First-principles data

PBEsol on HSE06 geometries gives W on Al's site in wurtzite AlN in P63mc (charge 0, spin 3/2, about Cs symmetry, nucleus: Al with 4 N at 1.88 to 1.90 Å, 3.2 Å from the atom with the most spin) (remark: the ground state is unsure) a ²⁷Al CQ of -0.93 MHz and an atomic spin population (Voronoi partitioning) of 0.014 electrons.
DD-PBE0 on HSE06 geometries predicts that mercury at the aluminum position in sapphire (Al2O3) (charge 0, spin 1/2, about C1 symmetry, nucleus: Al with 6 O at 1.84 to 1.97 Å, 1.89 Å from the atom with the most spin) has a ²⁷Al CQ of -3.07 MHz and an atomic spin population (Voronoi partitioning) of -0.003 electrons.